Simulation summary

1. α-cristobalite SiO2(101) with 4.9 single silanols per nm², band of the O-H stretch of OH bonded to Si (3 modes per cell) at the reacting site after the step Hf-O-H* + ZrCl4 → Hf-O-ZrCl3* + HCl (earlier: HfCl4 binds at O-H and loses Cl as HCl, then H2O replaces the grafted group's Cl with OH, releasing HCl (three times)), 1.6 nm² cell: r2SCAN+rVV10 (remark: the product may have lower forms) mean bond length ⟨r⟩ of the stretching bonds 0.964 angstrom, Cartesian force constant of the bonded pair projected onto the bond axis 49.1 eV/Å²
2. transfer of the cyclic CCHCHCHCH ligand from adsorbed Rh(cyclo[CCHCHCHCH])(CO)2 to the Rh(211) surface, giving Rh(CO)2* and cyclo[CCHCHCHCH]*: harmonic transition-state theory on rev-vdW-DF2 (remark: this method missed its lab check on barriers; the saddle has no imaginary mode on a rigid slab; the barrier may be too low, as DFT didn't follow the whole path) log10 of the rate constant of the forward reaction in s⁻¹ at 200 °C 4.7, log10 of the rate constant of the forward reaction in s⁻¹ at 300 °C 6.1, log10 of the rate constant of the forward reaction in s⁻¹ at 400 °C 7.1, log10 k_b (s⁻¹ per site, unit coverages) at 300 °C 4.8
3. NH2/NH-terminated amorphous Si3N4 (4.3 NH2/nm², 4.3 NH/nm²), bis(ethylcyclopentadienyl)ruthenium adsorbed, 1.16 nm² supercell: transition-state theory on r2SCAN+rVV10 (remark: not checked against measurements; crowded by its periodic images; one patch of a glass that a learned potential made; the slab has a lower form) Arrhenius activation energy of molecular desorption at 250 °C 0.81 eV, base-10 logarithm of the Arrhenius A factor for non-dissociative desorption in s⁻¹ at 250 °C 17.6, log10 of the molecular desorption rate constant in s⁻¹ at 150 °C 8.0, log10 of the molecular desorption rate constant in s⁻¹ at 250 °C 9.8, log10 of the molecular desorption rate constant in s⁻¹ at 350 °C 11.0, log10 of the molecular desorption rate constant in s⁻¹ at 450 °C 11.9
4. W(110) (clean surface), surface W atom (bonded to 10 W, and to 2 C and N of the adsorbate; level with the adsorbate-free surface's top heavy atom) beside intact adsorbed imidazole, surface coverage 0.88 nm⁻²: RPBE ΔSCF on r2SCAN+rVV10 geometries (remark: its lab check passed, but had no case like this) W 4f7/2 XPS peak position on a Fermi-referenced binding-energy scale calibrated with one measured line 31.14 eV, W 4f7/2 binding energy shift relative to the substrate peak -0.25 eV
5. F-terminated Si(100)-(2×1) (one F per dimer atom), etch step (*Si)2SnF2 + HF(g) → (*Si)SnF3 + *SiH (HF breaking the Sn-Si back bond; once the site has reacted with 1 F2; Sn in place of the reacting Si atom), 1.18 nm² surface cell: transition-state theory on HSE06-D3(BJ)//r2SCAN+rVV10 (remark: r2SCAN+rVV10 missed its lab check on barriers) common logarithm of the rate in s⁻¹ per empty site for crossing the barrier from the gas at 1 Torr and 25 °C -19.1, common logarithm of the rate in s⁻¹ per empty site for crossing the barrier from the gas at 1 Torr and 250 °C -9.7, common logarithm of the rate in s⁻¹ per empty site for crossing the barrier from the gas at 1 Torr and 600 °C -4.5, log₁₀[k(25 °C)/s⁻¹] for reaction from the adsorbed complex -14.5, log₁₀[k(250 °C)/s⁻¹] for reaction from the adsorbed complex -3.0, log₁₀[k(600 °C)/s⁻¹] for reaction from the adsorbed complex 3.2
6. an antiparallel bilayer of MoSi2N4 sliding from AbBcBbA BaAcAaB to AbBcBbA CbBaBbC stacking, sites lettered from the bottom, anions in capitals: DFT-LDA (remark: not checked against measurements) lattice constant a (taken from the isolated layer and kept fixed) 2.878 angstrom, sliding barrier (out of AbBcBbA BaAcAaB stacking) 39.06 meV per unit cell, sliding barrier per area (out of AbBcBbA BaAcAaB stacking) 5.443 meV/Å², sliding barrier (out of AbBcBbA CbBaBbC stacking) 0.20 meV per unit cell, peak interlayer shear stress (out of AbBcBbA BaAcAaB stacking) 1139 MPa
7. hydroxylated m-HfO2(-111) slab with 2.3 singly coordinated and 2.3 bridge-bonded OH groups per nm² of surface, C atom (in C13H17HfO; bonded to 3 H and O) of the adsorbed product of the step O-H* + Hf(MeCp)2Me(OMe) → O-Hf(MeCp)2(OMe)* + CH4, surface coverage 0.76 nm⁻²: PBEsol ΔSCF on r2SCAN+rVV10 geometries (remark: not checked against measurements; the product may have lower forms) core-level C 1s binding-energy shift (relative to C bonded to 3 H and O in gaseous Hf(MeCp)2Me(OMe)) -0.52 eV
8. low-density a-InGaZnO4 model with ρ = 5.24 g·cm⁻³, Ga atom (bonded to 4 O; 3.74 Å from the defect) at an O vacancy holding two H (charge 0; as two H on metals; the missing O was bonded to 2 Ga and 1 Zn; nearest metals Ga at 1.9 Å, Zn at 2.1 Å, Ga at 2.2 Å, In at 3.4 Å and Ga at 3.7 Å): LAK on r2SCAN geometries (remark: such values missed their lab check; a learned potential made the glass; the sign means little, as η is near 1) ⁷¹Ga quadrupolar coupling constant C_Q 15.3 MHz
9. CH2CO on the (10-11) surface of ruthenium: detailed balance with unit sticking on r2SCAN+rVV10//rev-vdW-DF2 (remark: the same calculation in rev-vdW-DF2 missed its lab check on binding energies) lg(k_des/s⁻¹) at T = 200 °C -11.7, lg(k_des/s⁻¹) at T = 300 °C -6.5, lg(k_des/s⁻¹) at T = 400 °C -2.9
10. MgO, In_Mg center, 1E20 defects/cc, defect charge +1, free-carrier scattering off: PBEsol (partly with r2SCAN force constants) + T-matrix and Boltzmann transport (remark: the same calculation in r2SCAN missed its lab check on dopants that give free carriers; the defect's scattering is probably a little low) ⟨τ_ph-def⁻¹⟩ at 2 THz 1.6 ns⁻¹, ⟨τ_ph-def⁻¹⟩ at 3 THz 13 ns⁻¹, ⟨τ_ph-def⁻¹⟩ at 4 THz 110 ns⁻¹, ⟨τ_ph-def⁻¹⟩ at 6 THz 120 ns⁻¹, ⟨τ_ph-def⁻¹⟩ at 8 THz 52 ns⁻¹, ⟨τ_ph-def⁻¹⟩ at 12 THz 150 ns⁻¹
11. single gas-phase pair of neutral Be and Ni atoms, lowest electronic state found, unrestricted calculation: scalar-relativistic r2SCAN N_α − N_β at R = 0.35 Å 2, N_α − N_β at R = 0.4 Å 2, N_α − N_β at R = 0.45 Å 2, N_α − N_β at R = 0.5 Å 2, N_α − N_β at R = 0.6 Å 2, N_α − N_β at R = 0.7 Å 0.00
12. MoOCl2 on the (110) surface of molybdenum: RPBE//rev-vdW-DF2 (remark: the same calculation in rev-vdW-DF2 missed its lab check on binding energies; some starts fell apart, so it may be short-lived) adsorption Gibbs free energy ΔG_ads(T, p) at T = 200 °C and p = 10 Pa, harmonic approximation -1.85 eV, adsorption Gibbs free energy ΔG_ads(T, p) at T = 300 °C and p = 10 Pa, harmonic approximation -1.56 eV, adsorption Gibbs free energy ΔG_ads(T, p) at T = 400 °C and p = 10 Pa, harmonic approximation -1.27 eV
13. bond-breaking step that turns adsorbed NH2NH into adsorbed NH2N plus hydrogen adatom on Hf/N-terminated HfN(100): RPBE//rev-vdW-DF2 (remark: not checked against measurements; the program warned about an electronic state) reaction energy with each species adsorbed separately 0.57 eV
14. amorphous Ga2O3, Ga atom (neighbours O at 1.82, 1.83, 1.85 and 1.85 Å; nearest metal Ga at 2.96 Å; 2.15 Å from the defect) at an O vacancy holding one H (charge 0; as H on metal; the missing O was bonded to 3 Ga; nearest metals Ga at 2.2 Å, Ga at 2.4 Å, Ga at 2.6 Å, Ga at 3.1 Å and Ga at 3.3 Å): LAK on r2SCAN geometries (remark: not checked against measurements; a learned potential made the glass; the isotropic part lacks core polarization; this form is never the stable one in HSE06) isotropic component of the ⁶⁹Ga hyperfine coupling tensor -17.0 MHz, ⁶⁹Ga hyperfine tensor principal component with the smallest absolute value -16.4 MHz, intermediate-magnitude principal value of the ⁶⁹Ga hyperfine tensor -16.7 MHz, ⁶⁹Ga hyperfine coupling A_zz (largest-magnitude principal value) -17.8 MHz
15. InGaZnO4 (R3m) with [Sc_In] = 7.7×10²⁰ cm⁻³ (6.25% of all In sites), layered Ga/Zn ordering, periodically repeated neutral impurities, r2SCAN lattice of the pure host crystal, spin-orbit coupling not included: TASK on r2SCAN geometries (remark: not checked against measurements) impurity potential seen by electrons 1.09 eV from E_C at a crystal momentum transfer of 0.60 Å⁻¹ (rms matrix element × V_cell) 63 eV Å³
16. surface reaction CH3CH(CH2)OH_ads → CH3C(CH2)OH_ads + H_ads on single-crystal Ni(111): harmonic transition-state theory on optB88-vdW//rev-vdW-DF2 (remark: the same calculation in rev-vdW-DF2 missed its lab check on barriers) log10 of the rate constant of the forward reaction in s⁻¹ at 200 °C 9.1, log10 of the rate constant of the forward reaction in s⁻¹ at 300 °C 9.8, log10 of the rate constant of the forward reaction in s⁻¹ at 400 °C 10.2, log10 k_b (s⁻¹ per site, unit coverages) at 300 °C 6.1
17. bare Cu(111), reaction RuO4 → RuO3* + O* at a full inhibitor layer of diethyl sulfide (bound by Et2S → C4H9S* + ½ H2; 2.7 per nm²), less one molecule per cell,, 1.48 nm² cell, gas at 10 Pa: transition-state theory on r2SCAN+rVV10 (remark: not checked against measurements; the product can fall back, so it assumes a further step that takes 1 s; with estimated vibrations) log₁₀ of the net reaction rate per surface site (s⁻¹) at 150 °C, side reactions ignored -6.5, log₁₀ of the net reaction rate per surface site (s⁻¹) at 250 °C, side reactions ignored -5.1, log₁₀ of the net reaction rate per surface site (s⁻¹) at 350 °C, side reactions ignored -4.2
18. the gas-phase dissociative electron attachment e⁻ + SiMe(OEt)2 → SiMe(OEt)⁻ + OEt: PBE0-D3(BJ)//ωB97X-D3(BJ) (remark: not checked against measurements; a structure keeps a stray imaginary mode) 0 K thermochemical limit for the reaction 3.06 eV
19. (0001)-oriented α-Al2O3 with a hydroxylated surface, 15.3 bridge-bonded OH per nm², reaction O-H* + SiH3(NSi2H6) → O-SiH3* + disilazane (first ligand exchange), 1.37 nm² surface cell: HSE06-D3(BJ)//r2SCAN+rVV10 (remark: not checked against measurements) pre-reaction adsorption energy, negative when bound -0.77 eV, ΔE_rxn from the separated reactants to the separated products -0.46 eV, reaction energy for the lowest-energy site found, between separated reactants and separated products -0.66 eV, ΔE_rxn from the separated reactants to the adsorbed products, prior to desorption -1.43 eV, product desorption energy 0.98 eV
20. the reaction SiF3N(CH3)2* → N(CH3)2* + SiF3* on Si-terminated C49-TiSi2(021) (axes a < c < b): harmonic transition-state theory on RPBE//rev-vdW-DF2 (remark: DFT didn't follow the whole path) log10 k_b (s⁻¹ per site, unit coverages) at 300 °C -2.4, log10 of the reactive sticking coefficient at 300 °C -20.2
21. sandwich of non-crystalline Al2O3 between TiN(001) slabs (oxygen content raised by 5.2 atoms per nm²), O atom (bonded to 2 Al at 1.78 to 1.80 Å and 1 Ti at 2.03 Å; 3.0 Å from the defect's centre; 2.1 Å into the amorphous Al2O3 from the electrode's outer plane) at an N vacancy (in the electrode's outer plane) in a stack: r2SCAN ΔSCF (remark: atoms' shifts narrowly missed their lab check; one small model of the interface; the stack has a lower, rebuilt form; includes a wider rearrangement of the stack; atoms move off their sites) O 1s chemical shift relative to the same atom in the absence of the defect 1.58 eV
22. step IrO(L)* → Ir(L)* + O* on Ir(111) (L = N,N'-dimethylacetamidinate), Me-amd: N,N'-dimethylacetamidinate: RPBE//rev-vdW-DF2 (remark: this method puts whole depositions too far uphill) reaction energy with each species adsorbed separately -0.17 eV
23. amorphous WO3 with 4.1 OH per nm² (a model of tungsten's native oxide), reaction O-[C5H13O2Si]* + Ru(EtCp)2 → O-Ru(EtCp)* + [C5H13O2Si]EtCp (Ru(EtCp)2 = bis(ethylcyclopentadienyl)ruthenium) at a full inhibitor layer of trimethoxy(propyl)silane (bound by Si(nPr)(OMe)3 + H* → SiC5H13O2* + CH4O; 2.0 per nm²), less one molecule per cell,, 1.46 nm² cell, gas at 10 Pa: transition-state theory on optB88-vdW//r2SCAN+rVV10 (remark: not checked against measurements; from a constrained structure, not a true saddle; one patch of a glass that a learned potential made; with estimated vibrations) log10 k_fwd (k_fwd in s⁻¹, adsorbed reactant) at 250 °C -38.1
24. gaseous [V(vinyl)4]2: ωB97M-V//PBE0-D3(BJ) (remark: a ground state's spin is unsure; a species has a lower, rearranged form) broken-symmetry singlet–triplet energy difference, E(BS singlet) − E(triplet) 0.6 kJ mol⁻¹
25. AlRu (Pm-3m, #221), freestanding 1.12-nm-thick (111)-oriented thin film, 13 atomic layers thick, Al-terminated top and bottom, top side covered with 6.5 ordered N adatoms per nm²: PBEsol on rescaled r2SCAN geometries (remark: this method missed its lab check on elements' work functions) mean work function φ (upper and lower surfaces) 4.45 eV